Computed values

Sc2RuCd (space group Fm-3m) was studied in r2SCAN+rVV10, where its formation energy equals -0.41 eV per atom.

monoclinic MnN4VZn3 (space group C2) was studied in r²SCAN, where its formation energy equals -0.46 eV per atom.